When W2HfO8 [P-3m1] is calculated with r²SCAN+D3(BJ), the average volume per atom is 15.9 Å3/atom.
When a tantalum substitutional on niobium in NbLaNaKO5 [P4/nmm] (1/4 substitution) is calculated with r2SCAN, the unit-cell parameter a is 5.797 Å, the c lattice constant is 8.272 Å, the average bond length at the dopant site (5 nearest neighbors) is 1.935 Å and the volume change per atom is 0.054 %.
We ran GFN1-xTB (tight binding) on a neutral germanium vacancy defect (site 11 of 12) in SnGe12Si3 [P3m1] (64-atom host supercell) and found that its calculated HOMO-LUMO gap is 0.000 eV.
When a lead substitutional on lithium in SrLi2Na2P2 [R-3m] (1/14 substitution) is calculated with HSE06, the calculated widest band gap in the vicinity of the Fermi level is 1.341 eV and the calculated HOMO-LUMO gap is 0.000 eV.